Computed values

At the PBE level, cubic manganese copper germanide MnCuGe in F$\bar{4}$3m shows a V/N of 15.9 Å3/atom.